Within HSE06 hybrid DFT, interstitial H near the interface between nitrided SiO2 and the (11-20) face of 4H-SiC (amorphous SiO2 layer, 2.3 Å away from interface 1, bonded to 1 nitrogen when the charge is +1 and to 1 silicon when it is -1) (remark: one site in one model; a metastable level; its depth differs with its charge; this method missed its lab check) is found to have a transition level above valence band of 4H-SiC (0/-1) of 1.52 eV, a transition level below conduction band of 4H-SiC (0/-1) of 1.61 eV, a transition level above valence band of amorphous SiO2 (0/-1) of 4.07 eV and a transition level below conduction band of amorphous SiO2 (0/-1) of 3.41 eV.